## polar orthorhombic HfO2, Ni diffusing interstitially, q=+2, unpaired electrons: 2
HSE06 results
remark: this method missed its lab check
migration barrier (along [0 0 1]): 2.41 eV

## Al2O3, Ag migration by the interstitial mechanism, corundum, charge +1
RPA+ on HSE06's orbitals results
remark: this method missed its lab check
migration barrier (within the (0 0 1) plane): 1.51 eV

## 4H-SiC in P63mc, #186, Li diffusing interstitially, q=+1
HSE06 results
migration barrier (within the (0 0 1) plane): 1.99 eV

## zinc-blende BN in F-43m, #216, Hf diffusing interstitially, q=+2
HSE06 results
migration barrier (in all three dimensions): 3.95 eV

## rock-salt MgO, F diffusing interstitially, q=+1
RPA+ on HSE06's orbitals results
remark: At the highest saddle the closed shell isn't the lowest electronic state; this method missed its lab check
migration barrier (in all three dimensions): 2.82 eV

## wurtzite BeO, Cl diffusing interstitially, q=+1
RPA+ on r2SCAN's orbitals results
remark: this method missed its lab check
migration barrier (within the (0 0 1) plane): 2.08 eV

## zinc-blende BAs, Pt diffusing interstitially, q=0
CCSD(T) embedded in RPA+ results
remark: r2SCAN's value in the smaller cell, where this and the later corrections are taken, differs from the larger cell's by 0.21 eV; The region's orbitals weren't clearly set apart from the rest in both structures, so the two regions may not be alike; this method missed its lab check
migration barrier (in all three dimensions): 1.02 eV

## rutile GeO2 in P42/mnm, #136, Ti diffusing interstitially, q=+4
r2SCAN results
remark: In r2SCAN a form with the displaced host atom further from the guest, or the host further rearranged, lies up to 0.3 eV below the lowest compact form
migration barrier (along [0 0 1]): 0.89 eV
upper bound on the migration barrier (in all three dimensions): 0.95 eV

## BiSbTe3 in P2/m, Bi migration by the vacancy mechanism, charge: 3, path: the easiest
HSE06 on a learned potential's paths results
migration barrier: 1.44 eV